First-principles data

| compound | symmetry | functional | result |
|---|---|---|---|
| PbBi6O12 | R-3 | DFT-r2SCAN | mean Bader basin volume (Pb) 14.1 Å³; mean Bader basin volume (Bi) 17.7 Å³; mean Bader basin volume (O) 14.4 Å³ |
| C9H14N4O | P-1 | r²SCAN+rVV10 | shear modulus 7.5 GPa; Young's modulus 19.0 GPa; Poisson ratio 0.28; density 1.45 g/cm³; hydrostatic bulk modulus 12.7 GPa; universal anisotropy index 2.6 |
| LaMgNi2Ge2 | P-3m1 | DFT-r2SCAN | unscreened plasma energy of free electrons 4.45 eV; least unscreened plasma energy over polarisations 3.65 eV; lowest plasmon 14.70 eV; sunlight absorbed by an opaque piece 47 %; daylight through a 10 nm film 39 %; width of hyperbolic range 0.00 eV |
| Ba2MgAg3Sb4 | P-4m2 | r²SCAN+rVV10 | shear modulus 25.9 GPa; Young's modulus 67.2 GPa; Poisson ratio 0.30; density 6.73 g/cm³; hydrostatic bulk modulus 55.5 GPa; universal anisotropy index 0.15 |
| TbAuSn | P63mc | DFT-r2SCAN | absorption of a small sphere in water (400 to 700 nm) 11 μm²/μm³; absorption of a small sphere in water (700 to 1350 nm) 2.5 μm²/μm³ |
| pyroxene SrCoGe2O6 | - | r²SCAN+U | volume 12.6 Å³/atom |
| Na3OsO4(OH)2 | P21/m | DFT-r2SCAN | gap slope with pressure -12.0 meV/GPa; calculated gap slope with log volume 0.49 eV; calculated least direct gap slope with log volume 0.48 eV; log moment slope with log volume 0.12; hydrostatic bulk modulus 40.4 GPa |
| Nb2Co2Pd | P4/mbm | DFT-r2SCAN | absorption of a small sphere in water (400 to 700 nm) 8.1 μm²/μm³; absorption of a small sphere in water (700 to 1350 nm) 3.7 μm²/μm³ |